crystal & symmetry & case & theory & remark & result & experimental value \\
\hline
ZnGeCl6 & R-3 & - & PBE & - & hole mass (harmonic mean over directions) 0.967 m_e; shear modulus (Hill average) 14.09 GPa; Young's modulus (Hill average) 36.05 GPa; elastic constant C11 39.27 GPa; elastic constant C12 13.07 GPa & - \\
MgSnO2 & P21/m & +1% [010] uniaxial strain, lateral dimensions fixed & r2SCAN0 & - & computed band gap 3.53 eV & - \\
MgZnSe2 & P4/mmm & - & PBE & - & computed band gap 0.00 eV & - \\
HfSnPt2S8 & C2/m & - & PBEsol & - & hole mass (harmonic mean over directions) 0.890 m_e & - \\
γ-Si3N4 & Fd-3m & biaxially strained by -0.8% in the (110) plane & r²SCAN & - & energy relative to the unstrained cell 2.998 meV/atom; mean in-plane stress, positive in tension -6.748 GPa & - \\
ZrN & Fm-3m & on the lattice of TiN & r²SCAN & - & bulk modulus 650 GPa & unstrained ZrN (cubic rocksalt, Fm-3m): bulk modulus = 249 GPa \\
W2VCrN4 & Pmm2 & +1% uniaxial strain along [100] & optB88-vdW & - & computed band gap 0.00 eV & - \\
TiNbCo4 & F-43m & biaxially strained by +2.4% in the (111) plane & PBEsol & - & volume 12.4 Å³ per atom & - \\
In2SeS & P3m1 & - & PBE+D3(BJ) & - & hole mass (harmonic mean over directions) 0.189 m_e & - \\
W4Se7Te & Cm & +1.6% [010] uniaxial strain & PBE+D3(BJ) & - & longest distance from W to its first shell of neighbours 2.715 Å; mean transverse strain -0.273 % & - \\
Fe2CoNi & P4mm & +4.5% [110] uniaxial strain & PBEsol & - & magnetic moment 1.93 μB per atom & - \\
TiWVN3 & Imm2 & - & PET-OMat-S (machine-learned potential) & without LO-TO splitting & highest zone-center phonon 592 cm⁻¹ & - \\